Simulation summary

compound  space group  method  N(E_F) [per eV per atom]
Ba4MnSb4  P42/nmc  r²SCAN+rVV10  0.49